DFT results

## reaction Rh(C2H4)2(acac)* → Rh(C2H4)2* + acac* on Rh(211) precovered with 7.9 O per nm², 1.78 nm² cell, acac: acetylacetonate
optB88-vdW//rev-vdW-DF2 results
remark: the same calculation in rev-vdW-DF2 missed its lab check on clean surfaces' barriers; the surface itself rearranges; the barrier may be too high, as the path starts above the reactants' lowest state; the saddle has no imaginary mode on a rigid slab; the layer rearranges into a higher form than its reference, and a lower one may exist; DFT didn't follow the whole path
transition-state energy relative to the adsorbed reactant: 1.57 eV

## baddeleyite-type hafnium(IV) oxide, lutetium atom occupying a hafnium lattice site complexed with an oxygen-site vacancy, O site type: 3 × Hf at mean 2.08 Å, spin polarization 0 μB at q = +1 and 1 μB at q = 0, metastable minimum used for q = 0
r2SCAN results
remark: such values missed their lab check
ΔE_rel at q = +1, initial geometry q = 0: 1.23 eV
mean number of phonons emitted (Huang–Rhys factor) on relaxing in charge state +1 from the charge 0 geometry: 42
effective mode energy in charge state +1, one-dimensional +1/0 configuration coordinate: 25 meV
ΔE_rel at q = 0, initial geometry q = +1: 1.23 eV
mean number of phonons emitted (Huang–Rhys factor) on relaxing in charge state 0 from the charge +1 geometry: 40
effective mode energy in charge state 0, one-dimensional +1/0 configuration coordinate: 26 meV

## hydroxylated (101) face of α-cristobalite (SiO2) bearing 4.9 Q³ silanols per nm², etch step (*O)ZrF3 + H2O(g) → *OH + ZrF3(OH)(g) (H2O breaking the last Zr-O back bond; once the site has reacted with 2 HF; Zr in place of the reacting Si atom; the site also has a dative bond to *OH), A_cell = 1.63 nm²
r²SCAN+rVV10 results
dipole moment change Δμ_z per cell (z pointing out of the surface, after minus before the step, any volatile product removed): 0.75 e Å

## one NH3 molecule on free-standing monolayer H-phase MoS2 with a seven-atom vacancy of one Mo and its six S neighbours, translocation transition state
r²SCAN+rVV10 results
remark: the gas bonds to the opening on its way, and may stay there; the molecule can also react with the sheet
longest N-H bond length in the molecule: 1.071 angstrom
average in-plane displacement of the opening's nearest atoms away from the guest: 0.03 angstrom
largest shift in position of a sheet atom: 0.12 angstrom
strain energy of the sheet: 0.12 eV
net magnetic moment: 0.00 μB
largest antiparallel local magnetic moment (magnitude, within the PAW sphere): 0.74 μB